Calculated properties

- Ge1 S4 Si1 [I-4]: perturbation theory (r2SCAN) ion-clamped dielectric constant passed to AMSET 5.3
- HfZnAl2 [Cmcm], (130) surface: r2SCAN meta-GGA electron work function 4.2 eV